Computed values

According to r2SCAN+rVV10, calcium-substituted bulk GaN in the graphite-like hexagonal phase (sheets held planar, 12.5% of cations substituted, compensated by removing 4.17% of the nitrogen) (zero stress, one Ga42Ca6N46 special quasirandom structure (SQS)) (remark: not checked against measurements) has a lattice constant a of 3.381 Å and a lattice constant c of 4.676 Å.
At the rev-vdW-DF2 level, a single Ta dopant replacing a host atom 4.5 Å under the Ti(0001) surface (remark: this method missed its lab check on pure metals; magnetic, but relaxed without spin) shows a substitution energy (Ta taken from solid Ta, Ti returned to solid Ti) of 0.30 eV.